First-principles data

Q: What does r²SCAN give for WSi4C5 (R3m)?
A: The density of states within about 0.4 eV of the Fermi level is 0.194 states/eV per atom.

Q: What does HISS give for In substituting for Si in Fe2GaSi (P4/mmm) (1 in 8)?
A: The density of states within about 0.4 eV of the Fermi level is 0.220 states/eV per atom, the spin polarisation near the Fermi level is -31.30 % and the largest spin moment on one atom is 2.395 μB.

Q: What does GGA-PBEsol give for a substitutional cerium impurity at the titanium site (Ce_Ti) in anti-rutile dititanium nitride (doped with 12.5% cerium)?
A: The density of states within about 0.4 eV of the Fermi level is 0.862 states/eV per atom.

Task: estimate the r²SCAN+rVV10 result for a neutral Co-on-B antisite (9-fold site) in Co4B3 (C2/c) (42-atom cell).
Answer: density of states within about 0.4 eV of the Fermi level 0.653 states/eV per atom, spin polarisation near the Fermi level -45.19 %, net spin moment of the cell 24.45 μB and largest spin moment on one atom 1.496 μB